{"formula": "AlSc₄Y₂N₇", "sg": "R3̄m", "xc": "r2SCAN+D3(BJ)", "calculated width of the largest electronic gap close to E_F [eV]": 0.411, "calculated highest occupied to lowest unoccupied eigenvalue gap [eV]": 0.411}
{"formula": "ZrTi3Pd12", "sg": "P4/mmm", "xc": "HSE06 hybrid DFT", "near-Fermi-level density of states (DOS, window half-width ≈ 0.4 eV) [states/eV per atom]": 0.518}